Computed values

* bond scission in a free Hf(NCO)2 molecule to form Hf(NCO) and NCO: CCSD(T)//ωB97X-D3(BJ) (remark: not checked against measurements) D_0 5.40 eV
* cuprite (Cu2O), ruthenium interstitial: r²SCAN with HSE06 band edges (remark: a lower state may be missing; the guest may have taken a host atom's site; such peaks were too low in GaN) photoluminescence peak energy for radiative recombination of a valence-band hole with the defect in charge state 0 0.88 eV
* amorphous InGaZnO_x (In/Ga/Zn molar ratio 1/3/6), random atom, pristine structure: LAK ΔSCF on r²SCAN geometries (remark: not checked against measurements; a learned potential made the glass) mean Ga 2p core-level binding-energy shift over 8 sites (relative to the Ga mean in the defect-free film) -0.06 eV, minimum ΔEB(Ga 2p) over 8 sites, referenced to the mean for Ga in the defect-free film -0.36 eV, Ga 2p core-level binding energy shift relative to the Ga average in the defect-free film (maximum over 8 sites) 0.38 eV, dispersion (1 s.d.) of gallium 2p core-level shifts among 8 sites 0.22 eV, mean In 3d core-level binding-energy shift over 8 sites (relative to the In mean in the defect-free film) 0.09 eV, minimum ΔEB(In 3d) over 8 sites, referenced to the mean for In in the defect-free film -0.14 eV
* SiH2I2 adsorbate on a clean NiAl(110) substrate, not dissociated, surface concentration 1.08E14 cm-2: r²SCAN+rVV10 (remark: partly dissociated, with a bond stretched by over 18%) minimum I-Ni distance between adsorbate I and surface Ni 2.64 angstrom, minimum Si-Ni distance between adsorbate Si and surface Ni 2.29 angstrom, maximum adsorption-induced I–Si bond length change 0.579 angstrom, maximum adsorption-induced Si–H bond length change 0.018 angstrom
* dissociative electron attachment to gas-phase MgF2 yielding F⁻ and MgF: ωB97M-V//ωB97X-D3(BJ) (remark: not checked against measurements) thermodynamic threshold energy at 0 K 2.66 eV
* alpha-quartz O2Si, hydrogen-hydrogen pair (H(i)–H(i)), net spin moment: 1 μB for charge -1, 0 μB for charge -2: HISS (remark: one charge is never the lowest (negative U); the pair isn't bound at some charges; one vibration describes it poorly; such values missed their lab check) S (q = -1, from the q = -2 geometry) 74, ħω_eff, charge state q = -1, along the -1/-2 configuration coordinate 33 meV, S (q = -2, from the q = -1 geometry) 51, ħω_eff, charge state q = -2, along the -1/-2 configuration coordinate 51 meV, emission FWHM at 0 K for hole capture in charge state -2 0.63 eV
* Mo thermal ALD on Mo(110) with MoOCl4 as the precursor and Al(CH3)3 as the co-reactant, doses: 10 Pa for 2 s then 100 Pa for 10 s, with 5 s purges: a mean-field microkinetic model on rev-vdW-DF2 (worse than guessing on published processes) (remark: this model missed its lab check; saturation is unsure, as dense layers rebuild the surface; no growth of Mo, with solid MoO2 favoured; that may be false, as this functional puts deposition too far uphill) net growth per cycle of molybdenum at a deposition temperature of 300 °C 0.00 atoms/nm², net growth per cycle of molybdenum at a deposition temperature of 400 °C 0.00 atoms/nm²
* *CH3C(C)C(C)CH2 → *CH2C(C)C(C)CH2 + *H on Ru(0001) predosed with oxygen to 3.9 atoms nm⁻², A = 1.02 nm²: RPBE//rev-vdW-DF2 (remark: the layer rearranges into a higher form than its reference, and a lower one may exist) activation energy from the adsorbed reactant 1.23 eV, reverse reaction barrier with respect to separately adsorbed products 0.68 eV, ΔΔE_TS (covered − clean, each vs. gas phase) 1.09 eV
* gas-phase dissociative ionization e⁻ + HfMe(OMe) → Hf(OMe) + CH3⁺ + 2 e⁻: r²SCAN-D4//ωB97X-D3(BJ) (remark: not checked against measurements) thermodynamic threshold energy at 0 K 12.79 eV
* XeF2 adsorbate on a clean CoSi2(111) substrate ending in a Si/Co/Si trilayer, coverage 0.91 per nm², reacted: split into Xe (unbound) and 2 × F (on Si), 2 Xe-F bonds opened: r²SCAN+rVV10 Σq_Bader over the original adsorbate atoms -1.73 e, change in work function on adsorption (ΔΦ) 0.12 eV
* MgO in Fm-3m, vacancy of Mg, charge +1, spin 3/2, about C2v symmetry, nucleus: O with 5 Mg at 2.12 to 2.23 Å, 2.97 Å from the atom with the most spin: HSE06 (remark: HSE06, which gave the structure, may spread the hole too far) a_iso(¹⁷O) -15.1 MHz, anisotropic part b of the ¹⁷O hyperfine interaction (A∥ = a_iso + 2b) -35.7 MHz, e²qQ/h for ¹⁷O -13.4 MHz, ηQ 0.05, atomic spin population (Voronoi partitioning) 0.728 electrons, integrated s spin density inside the atomic PAW sphere 0.011 electrons
* m-Hf0.5Zr0.5O2 (P21/c), fully relaxed, single Hf16Zr16O64 SQS: HSE06 on r²SCAN+rVV10 geometries (remark: not checked against measurements) energy relative to the polar orthorhombic Pca2_1 phase -65.6 meV per formula unit